Q: What does r2SCAN+rVV10 give for AsTeSe (C2/m)?
A: The 44 component of the elastic stiffness tensor in Voigt notation is 15.6 GPa, the 55 component of the elastic stiffness tensor in Voigt notation is 14.8 GPa, the 66 component of the elastic stiffness tensor in Voigt notation is 6.2 GPa, the 15 component of the elastic stiffness tensor in Voigt notation is 11.4 GPa, the 25 component of the elastic stiffness tensor in Voigt notation is 1.8 GPa and the 35 component of the elastic stiffness tensor in Voigt notation is 9.9 GPa.

Q: What does r2SCAN give for HfZrSbP (P6₃mc)?
A: The shear modulus μ is 74.1 GPa, the elastic modulus (E) is 186 GPa, the Poisson's ratio (μ) is 0.25, the ρ is 8.38 g cm⁻³, the B is 124 GPa and the universal elastic anisotropy index is 0.74.

Task: estimate the r2SCAN result for Sc₈GeP₃Se₄ (R3̄m).
Answer: number of 3d electrons per scandium atom in filled states 1.8, scandium 3d band centre (filled states only, Fermi level at zero) -3.19 eV, number of 4s electrons per germanium atom in filled states 1.4, germanium 4s band centre (filled states only, Fermi level at zero) -8.84 eV, number of 4p electrons per germanium atom in filled states 3.4 and germanium 4p band centre (filled states only, Fermi level at zero) -2.22 eV

Task: estimate the r2SCAN+rVV10 result for K₃La₂USe₆ (C2/m).
Answer: electron density-of-states effective mass 1.5 m_e, Nc at 300 K 4.5e+19 per cm³, CB1–CB2 separation within the CBM spin channel 0.21 eV, hole effective mass mh* 32 m_e, m*_DOS,h 16 m_e and VB effective density of states at 300 K 1.6e+21 per cm³